Calculated properties

Al2PSb in P3m1 (uniaxial strain ε = -2% along [11-20]) was studied in PBEsol (remark: without LO-TO splitting), where its highest-frequency Γ mode without LO–TO splitting equals 414 cm^-1.

Within GFN1-xTB (tight binding), LiAg3Cl2Br2 in R-3m (external pressure of 1 GPa) is found to have a volume per atom of 21.0 Å3/atom.

TaPb2ScO6 in Pmm2 was studied in PBEsol (remark: doubtful), where its direction-averaged hole mass mh (harmonic mean) equals 0.552 m0.

Within LDA, Rh4ZrY in F-43m (external pressure of 15 GPa) is found to have a DOS near EF (about ±0.2 eV) of 0.646 states/eV per atom.

Within PBE, GePbCSn in P-4m2 is found to have a lattice constant a of 4.024 angstrom, a length of lattice vector c of 11.96 angstrom, a density ρ of 7.040 g/cm^3, an average nearest-neighbor distance ⟨dNN⟩ of 2.445 angstrom, a d_min(Sn–first shell) of 2.302 angstrom and a first-shell Sn bond distance (max.) of 2.623 angstrom.

HfSi3C4 in P3m1 was studied in PBEsol, where its electron effective mass m* equals 0.43 m0.

Within PBEsol, CrFeSi2 in P21 (uniaxial strain ε = +3% along [100]) is found to have a DOS near EF (about ±0.2 eV) of 0.957 states/eV per atom, a DOS spin polarization near EF of 1.38 %, a largest local spin magnetic moment μ_spin of 0.081 μB, a strain energy of 8.164 meV/atom and a stress along the uniaxial loading direction (positive for tension) of 7.224 GPa.

Mn4LiO8 in R-3m (uniaxial strain ε = +2% along [0001]) was studied in PBEsol, where its magnetization M equals 0.85 μB per atom.

Within PBE, D022 tantalum trialuminide (uniaxial strain ε = +2% along [001]) is found to have a DOS near EF (about ±0.2 eV) of 0.174 states/eV per atom, a mean Fermi speed of 3.524 10⁵ m/s, a strain energy of 4.942 meV/atom and a stress along the uniaxial loading direction (positive for tension) of 4.974 GPa.

Within r²SCANh+D4, GaInCu2O4 in C2/m (uniaxial strain ε = +2% along [001]) is found to have a computed band gap Eg of 1.58 eV.

double perovskite BiNaCs2I6 (biaxially strained by -1.5% in the (111) plane) was studied in PBE, where its strain energy equals 1.183 meV/atom and its average in-plane normal stress (+ tensile, − compressive) equals -0.248 GPa.

Within SCAN, KNCO in R3m is found to have a volume per atom of 19.3 Å3/atom.

GeSi7C8 in P3m1 was studied in GFN1-xTB (tight binding), where its direction-averaged hole mass mh (harmonic mean) equals 0.996 m0.

MgI2O6 in P3 ((0001) biaxial strain, ε∥ = +1.6%, ε⊥ = 0) was studied in PBE+D3(BJ), where its strain energy equals 2.517 meV/atom and its average in-plane normal stress (+ tensile, − compressive) equals 2.077 GPa.

Within vdW-DF-cx, Ni3FeMn2 in Pmmm (uniaxial strain ε = -1% along [100]) is found to have a magnetization M of 1.01 μB per atom.

Within r²SCAN+D3(BJ), ZnC2S4 in P21/c is found to have a d_min(S–first shell) of 1.676 angstrom and a first-shell S bond distance (max.) of 1.686 angstrom.

A sheet of Bi4SeTe5 (+2% uniaxial strain along a shortest lattice vector) was studied in PBE, where its lattice constant a equals 4.466 angstrom, its b-axis lattice constant equals 7.546 angstrom, its average nearest-neighbor distance ⟨dNN⟩ equals 3.055 angstrom, its out-of-plane distance between the outermost atoms equals 7.582 angstrom, its d_min(Se–first shell) equals 2.864 angstrom and its first-shell Se bond distance (max.) equals 2.931 angstrom.

BiLaS3 in P3m1 was studied in GW (G₀W₀@PBE), where its computed Eg^dir equals 2.175 eV.

Within rev-vdW-DF2, YAuO2 in P4mm is found to have a computed band gap Eg of 0.00 eV.

Within GFN1-xTB (tight binding), CuAgBr2 in R-3m is found to have a B0 of 62 GPa.

Within PET-MAD-S 1.6 (machine-learned potential), Sn8Pd3Au5 in P-3m1 (biaxially strained by +1.5% in the (0001) plane) is found to have a volume per atom of 22.2 Å3/atom.

Within PBE, MoHfN2 in P-6m2 is found to have a θD^el of 590.9 K.

Within PET-OMAD-S+D3(BJ) (machine-learned potential), OsGe in P213 (biaxially strained by +1.6% in the (111) plane) is found to have a strain energy of 8.235 meV/atom and an average in-plane normal stress (+ tensile, − compressive) of 5.813 GPa.

Within PBE, PtMo in P-6m2 is found to have a DOS near EF (about ±0.2 eV) of 0.784 states/eV per atom and a mean Fermi speed of 5.491 10⁵ m/s.

Within RPBE, titanium orthosilicate in C2 (remark: doubtful) is found to have an electron effective mass m* of 6.40 m0.

LiInTe2 in R3m was studied in r2SCAN, where its direction-averaged hole mass mh (harmonic mean) equals 0.417 m0.

Within PBEsol, a 2D slab of Pb2SSe is found to have a computed band gap Eg of 1.29 eV.

Within PET-OMat-S (machine-learned potential), InSc3N4 in R-3m is found to have a volume per atom of 11.9 Å3/atom.

Within PBE, In4P3N in P-43m (biaxially strained by -1.6% in the (001) plane) (remark: doubtful) is found to have a DOS near EF (about ±0.2 eV) of 0.032 states/eV per atom.

Ga2In2SSe3 in P3m1 was studied in PET-MAD-S 1.6+D3(BJ) (machine-learned potential), where its volume per atom equals 25.9 Å3/atom.

Within LDA, InBPSb in Pmm2 (remark: doubtful) is found to have a mean Fermi speed of 6.417 10⁵ m/s.

When EuS (Fm-3m) is measured, the formation enthalpy is -443.5 kJ/mol. Within PBEsol, EuS in Fm-3m is found to have a formation energy from the elements of -2.27 eV per atom.